DFT results

r²SCAN run on TiNaRb3O4 (space group P2_1/c, monoclinic), (001) slab, Rb-terminated, with O, Rb and RbNa beneath, from the bulk band edges finished: electron affinity = -0.42 eV
r2SCAN with HSE06 band edges run on Cu3Ag3P2S8 (space group P1, triclinic), interstitial silver (remark: further charges may be stable) finished: transition level (+/-) above Ev = 1.89 eV, transition level (+/-) below Ec = 0.45 eV
r2SCAN+rVV10 run on MgInF3 (space group C2/m) finished: energy per unit area required to peel a layer from the bulk = 18.0 meV/Å², energy per atom required to isolate a layer from the bulk = 34 meV/atom, monolayer IP = 5.74 eV, monolayer electron affinity = 2.38 eV
r²SCAN run on In2Ba3O5F2 (space group I4/mmm, tetragonal) finished: minimum In–O interatomic distance = 2.09 angstrom, minimum In–F interatomic distance = 2.55 angstrom, minimum Ba–O interatomic distance = 2.67 angstrom
r2SCAN+rVV10 with HSE06 band edges run on InAl4Sb5 (space group Imm2), Co on In's site, in the growth that favours it most finished: E_form at the VBM (q = 0) = 2.20 eV, E_form at the VBM (q = -1) = 2.23 eV, E_form at the VBM (q = -2) = 3.58 eV, E_form at the VBM (q = -3) = 5.89 eV
HSE run on Zr4YO9 (space group P1, triclinic), (001) slab, O-terminated, with Zr and O beneath, from the bulk band edges finished: electron affinity = 1.84 eV
r2SCAN with HSE06 band edges run on Li2CdSnS4 (space group Pmn21), In on Cd's site, in the growth that favours it most (remark: further charges may be stable) finished: E_form at the VBM (q = +1) = -1.71 eV, E_form at the VBM (q = -1) = 4.13 eV
r²SCAN run on 4H-SiC (space group P63mc), Cl on C's site next to interstitial H (remark: Cl_C–H_i(+4) may not be converged) finished: transition level (4+/2+) above Ev = -0.28 eV
r2SCAN with HSE06 band edges run on Bi2Si2O7 (space group C2/m, monoclinic), vacant silicon site finished: transition level (+/-) above Ev = 0.66 eV, transition level (+/-) below Ec = 2.82 eV, double acceptor level (-/2-) above Ev = 1.15 eV, double acceptor level (-/2-) below Ec = 2.33 eV, transition level (2-/4-) above Ev = 1.55 eV, transition level (2-/4-) below Ec = 1.94 eV
r2SCAN+rVV10 with HSE06 band edges run on SiSe2 (space group I4/mcm, tetragonal), selenium on the silicon site (remark: further charges may be stable) finished: PL band width W(300 K) for hole capture by the -1 state = 0.49 eV
r2SCAN+rVV10 run on As2Te1.111Se1.889 (space group C2/m, monoclinic), random solid solution finished: average As–Te bond length = 2.80 angstrom, average As–Se bond length = 2.63 angstrom
r²SCAN run on tetragonal U3Si, (101) slab, U-terminated, with USi beneath finished: vacuum work function = 3.36 eV
r2SCAN+rVV10 with HSE06 band edges run on BaP3 (space group C2/m, monoclinic), carbon replacing phosphorus, 4i site at (0.41, 0, 0.02), under the growth conditions most favorable for the defect finished: formation energy ΔEf with the Fermi level at the center of the bandgap = 2.10 eV
r²SCAN run on Cr4As3 (space group Cm, monoclinic), neutral vacant chromium site, Wyckoff position 2a at (0.35, 0, 0.04), Cr-rich limit finished: E_f = 0.38 eV
r2SCAN+rVV10 with HSE06 band edges run on ZnCd2MgTe4 (space group I-4, tetragonal), thulium replacing cadmium, Wyckoff 2c, x = 0, y = 0.5, z = 0.25 (remark: further charges may be stable; 4f levels left out) finished: transition level (+/-) above Ev = 2.11 eV, transition level (+/-) below Ec = 0.03 eV
HSE run on corundum (Al2O3), gallium–carbon complex (Ga_Al–C_Al) finished: E_bind (> 0 is attractive) for (C_Al–Ga_Al)^3+ formed from C_Al^3+ + Ga_Al^0 = 0.22 eV, E_bind (> 0 is attractive) for (C_Al–Ga_Al)^2+ formed from C_Al^2+ + Ga_Al^0 = 0.23 eV, E_bind (> 0 is attractive) for (C_Al–Ga_Al)^+ formed from C_Al^+ + Ga_Al^0 = 0.17 eV